DFT results

Task: estimate the a dielectric-dependent hybrid + spin-orbit coupling result for a La0.5Y0.5Al0.5In0.5O3/Ba0.5Sr0.5TiO3 heterostructure on a (001) NdGaO3 substrate.
Answer: valence band lineup (La0.5Y0.5Al0.5In0.5O3 measured from Ba0.5Sr0.5TiO3) -0.491 eV, calculated band gap of La0.5Y0.5Al0.5In0.5O3 6.42 eV and calculated band gap of Ba0.5Sr0.5TiO3 3.30 eV

Task: estimate the r²SCAN+rVV10 with HSE06 band edges result for silver bromide (110) (Fm-3m) on copper gallium diselenide (110) (I-42d).
Answer: valence band lineup (AgBr measured from CuGaSe2) -0.969 eV and conduction band lineup (AgBr measured from CuGaSe2) -0.388 eV

Task: estimate the r²SCAN+rVV10 result for manganese(II) oxide (100) (Fm-3m) deposited on tin dioxide (100) (P42/mnm), fit 2.
Answer: work of interfacial separation 1.62 J m⁻², shortest distance across the interface 1.95 Å and interface dipole potential -2.79 eV

Q: What does r²SCAN+rVV10 give for zinc selenide (110) (F-43m) deposited on Bi2Al4O9(100) (Pbam), fit 2?
A: The work of interfacial separation is 0.650 J m⁻², the shortest distance across the interface is 1.85 Å and the interface dipole potential is 1.95 eV.

Task: estimate the r²SCAN with hybrid band edges result for amorphous Sc0.9Sr0.1O1.45 on GaN (remark: a learned potential made the glass).
Answer: valence band lineup (GaN measured from Sc0.9Sr0.1O1.45) 1.02 eV

Task: estimate the r2SCAN meta-GGA result for PbBiVO5 [P-1].
Answer: minimum matching area on Ge(001) within 2% lattice mismatch 161 Å² and strain ε at the optimal simple lattice match with Ge(001) 7.8 %

Task: estimate the r2SCAN meta-GGA result for Y3CrC3 [Cmcm].
Answer: magnetic moment per atom 0.08 Bohr magnetons per atom

Q: What does r²SCAN+rVV10 give for calcium(110) (Fm-3m) deposited on beryllium telluride (110) (F-43m)?
A: The shortest distance across the interface is 2.88 Å and the interface dipole potential is -0.786 eV.